Simulation summary

We ran PET-MAD-S 1.6 (machine-learned potential) on monoclinic Al3 Ga1 N4 (No. 6) and found that its mean atomic volume is 10.7 Å³ per atom.